Computed values

Na4InIr3S8 (R-3m) was studied in r2SCAN meta-GGA, where its average volume per atom equals 19 Å3/atom. Within r2SCAN meta-GGA, CuZn2Ta2O8 (C2/c) is found to have an average volume per atom of 11 Å3/atom. Within r2SCAN meta-GGA, LaSc4Mg5 (No. 123) is found to have an average volume per atom of 25 Å3/atom. Within r²SCAN+U+rVV10, CoCl2·6H2O (No. 12) is found to have an average volume per atom of 9 Å3/atom. Within r²SCAN+rVV10, RbTlSnBr4 (No. 107) is found to have an average volume per atom of 39 Å3/atom. W4Mo5 (I4/mmm) was studied in r2SCAN meta-GGA, where its average volume per atom equals 16 Å3/atom. Within r²SCAN+rVV10, CsEr5S8 (No. 12) is found to have an average volume per atom of 26 Å3/atom. CaTaRh (No. 129) was studied in r2SCAN meta-GGA, where its average volume per atom equals 23 Å3/atom. Ca2Ag4ZnAl3 (No. 115) was studied in r2SCAN meta-GGA, where its average volume per atom equals 21 Å3/atom. Within r2SCAN meta-GGA, Sc2Ir5SnSi2 (No. 127) is found to have an average volume per atom of 16 Å3/atom. Within r²SCAN+rVV10, Ca3GaAs3 (No. 64) is found to have an average volume per atom of 25 Å3/atom. Zr3IrAu2Zn3 (No. 189) was studied in r2SCAN meta-GGA, where its average volume per atom equals 18 Å3/atom.